Simulation summary

HCOOH* → HCO* + OH* on PF3/Ru(0001) (PF3 precoverage = 2.9 nm⁻²), slab cell with a surface area of 1.02 nm² by harmonic transition-state theory on rev-vdW-DF2 (remark: this method missed its lab check on clean surfaces' barriers) → log10 of the forward rate constant in s⁻¹ at 200 °C 8.3, log10 of the forward rate constant in s⁻¹ at 300 °C 8.9, log10 of the forward rate constant in s⁻¹ at 400 °C 9.4, log10 of the reverse rate constant in s⁻¹ at 300 °C, per site at unit coverages 5.3
the reaction MoO2Cl2* → MoOCl2* + O* on Mo(321) precovered with 16.2 B per nm², 1.11 nm² cell by harmonic transition-state theory on RPBE//rev-vdW-DF2 (remark: it may split as it lands; the search may have missed a lower arrangement of the layer; may be too fast, as any rise to the separated fragments isn't counted) → log10 of the forward rate constant in s⁻¹ at 200 °C -1.5, log10 of the forward rate constant in s⁻¹ at 300 °C 1.0, log10 of the forward rate constant in s⁻¹ at 400 °C 2.8
the reaction N2H4* → 2 NH2* on Ir(100) by harmonic transition-state theory on r2SCAN+rVV10//rev-vdW-DF2 (remark: the same calculation in rev-vdW-DF2 missed its lab check on barriers) → log10 of the forward rate constant in s⁻¹ at 200 °C 10.2, log10 of the forward rate constant in s⁻¹ at 300 °C 10.8, log10 of the forward rate constant in s⁻¹ at 400 °C 11.2, log10 of the reverse rate constant in s⁻¹ at 300 °C, per site at unit coverages -9.3, common logarithm of the reaction probability per molecule striking the surface from the gas at 300 °C 0.0
CH2C(O)CHC(O)O* → CH2C(O)CHCO* + O* on Rh(100) by harmonic transition-state theory on RPBE//rev-vdW-DF2 → log10 of the forward rate constant in s⁻¹ at 200 °C 1.3, log10 of the forward rate constant in s⁻¹ at 300 °C 3.4, log10 of the forward rate constant in s⁻¹ at 400 °C 4.9, log10 of the reverse rate constant in s⁻¹ at 300 °C, per site at unit coverages 2.5
surface reaction Al(C2H5)2* + NiCl2* ⟶ Al(C2H5)2Cl* + NiCl* on the Al-terminated NiAl(100) slab by harmonic transition-state theory on RPBE//rev-vdW-DF2 → log10 of the forward rate coefficient in s⁻¹ per surface site at 200 °C, for unit coverages of the reactants 4.4, log10 of the forward rate coefficient in s⁻¹ per surface site at 300 °C, for unit coverages of the reactants 5.8, log10 of the forward rate coefficient in s⁻¹ per surface site at 400 °C, for unit coverages of the reactants 6.7, log10 of the reverse rate constant in s⁻¹ at 300 °C, per site at unit coverages 7.1
reaction Ni(dmap)2* → Ni(CH3N(CH3)CHCH(CH3)O)(dmap)* + H* on Ni/Si-terminated NiSi(111), dmap: 1-dimethylamino-2-propoxide by harmonic transition-state theory on rev-vdW-DF2 (remark: this method missed its lab check on barriers; the barrier may be far too high, as the path may not begin at the reactant's lowest pose) → log10 of the forward rate constant in s⁻¹ at 200 °C -8.8, log10 of the forward rate constant in s⁻¹ at 300 °C -5.1, log10 of the forward rate constant in s⁻¹ at 400 °C -2.5, log10 of the reverse rate constant in s⁻¹ at 300 °C, per site at unit coverages -2.5, common logarithm of the reaction probability per molecule striking the surface from the gas at 300 °C 0.0
reaction HF* → F* + H* on Al/Cu-terminated η2-CuAl(001) (axes b < c < a) by harmonic transition-state theory on rev-vdW-DF2 (remark: this method missed its lab check on barriers) → log10 of the forward rate constant in s⁻¹ at 200 °C 13.0, log10 of the forward rate constant in s⁻¹ at 300 °C 13.1, log10 of the forward rate constant in s⁻¹ at 400 °C 13.1, log10 of the reverse rate constant in s⁻¹ at 300 °C, per site at unit coverages -2.2, common logarithm of the reaction probability per molecule striking the surface from the gas at 300 °C 0.0
the reaction Ti(N(CH3)2)2Cl2* → Ti(N(CH3)2)Cl2* + N(CH3)2* on Si-terminated C54-TiSi2(111) precovered with 17.6 Ti per nm², 1.36 nm² cell by harmonic transition-state theory on r2SCAN+rVV10//rev-vdW-DF2 (remark: the same calculation in rev-vdW-DF2 missed its lab check on clean surfaces' barriers; the program warned about an electronic state; an adsorbed state may be short-lived; it may split as it lands; may be too fast, as any rise to the separated fragments isn't counted) → log10 of the forward rate constant in s⁻¹ at 200 °C 10.6, log10 of the forward rate constant in s⁻¹ at 300 °C 11.0, log10 of the forward rate constant in s⁻¹ at 400 °C 11.4